Simulation summary

compound, symmetry, case, theory, remark, result
Zn2Be11S12, No. 5, -, r²SCAN, -, calculated band gap 2.00 eV
CaGa2N2, Pnnm, -, r²SCAN, -, formation enthalpy -0.67 eV/atom
LiNbCoGa, No. 216, -, r²SCAN, -, V/N 12.7 Å³ per atom
Pb2GeTa4O13, P21, (010) surface, r²SCAN, may be polar, surface energy 1.11 J/m^2
MgTa2O6, P42/mnm, (110) surface, r²SCAN, -, VBM depth below vacuum 7.95 eV
orthorhombic BeSiN2, No. 33, "temperature: 300, bands: hse06, carriers: holes, doping: 19", derived from HSE06 and from r2SCAN's bands fitted to HSE06's (with spin-orbit coupling), -, calculated band gap in the presence of spin-orbit coupling 6.50 eV
Mg2W3O8, No. 186, "temperature: 300, grain: 50", r2SCAN+U, -, "maximum directional κL at 300 K from the r2SCAN+U phonon Boltzmann transport equation 23.46 W/mK; average lattice thermal conductivity of the isotopically pure crystal at 300 K (BTE, r2SCAN+U) 19.81 W/mK; four-phonon contribution to the total scattering rate of heat-carrying phonons at 300 K (BTE, r2SCAN+U) 1.8 %; thermal-conductivity-weighted median phonon mean free path Λ50 at 300 K (Boltzmann transport, r2SCAN with Hubbard U) 101.9 nm; a-axis lattice thermal conductivity κ_lat at 300 K (r2SCAN+U, phonon BTE) 23.46 W/mK; lattice contribution to the thermal conductivity along b at 300 K (Peierls–Boltzmann equation, r2SCAN with a Hubbard U correction) 23.46 W/mK"
Mo4Al3Ge5, No. 1, -, r²SCAN, -, formation enthalpy -0.22 eV/atom
Mg9Si5, No. 176, -, r²SCAN, -, formation enthalpy -0.13 eV/atom
RbCu2I2Br, No. 44, -, r2SCAN+rVV10, -, ρ_calc 4.84 g/cm^3; energy above the lowest-energy combination of other phases 62 meV atom⁻¹; cohesive energy (E_coh) 2.98 eV/atom
Pd2PtAl6, No. 123, -, r²SCAN, -, V/N 17.2 Å³ per atom
Li3HTe, No. 221, "temperature: 900, bands: hse06, carriers: holes, doping: 19", "derived from AMSET without the carriers' screening of phonons (r2SCAN's bands fitted to HSE06's, with spin-orbit coupling), and from the phonons' Boltzmann equation (r2SCAN)", -, "figure of merit zT at 900 K and optimal hole doping, with κl scaled from its 300 K value 0.93"
HfNbB4, No. 191, -, "phonons alone in r2SCAN, at 300 K", -, electron MFP at 300 K from r²SCAN 14.7 nm
LiBaP, P63/mmc, -, TASK, -, calculated min. direct gap minus Eg (TASK mGGA) 0.05 eV
BSBr, No. 19, -, r2SCAN+rVV10, -, formation enthalpy -0.48 eV/atom
RaSiO3, No. 194, -, HSE, -, calculated minimum direct energy gap 6.26 eV
K2Cu4O3, No. 119, -, HSEsol, -, calculated band gap 2.50 eV
RbCuTeSe3, P212121, -, r²SCAN, -, net magnetic moment μ 0.00 μB/atom
CsSrAsO3, No. 198, temperature: 300, r²SCAN, -, c-axis κ_lat at 300 K from first-principles Boltzmann transport (r²SCAN) 0.65 W/mK
RaPbO3, No. 221, -, r²SCAN, -, V/N 16.4 Å³ per atom
V2W3O14, No. 14, -, r2SCAN+U, -, net magnetic moment μ 0.00 μB/atom
ordered Mg0.75Hg0.25Te, No. 121, -, r2SCAN+rVV10, -, V/N 33.8 Å³ per atom
LiFe2Rh3O8, No. 166, -, r2SCAN+U, -, V/N 10.6 Å³ per atom
MgTiSb2O8, No. 71, -, DD-r2SCANH with spin-orbit coupling, -, calculated band gap 4.49 eV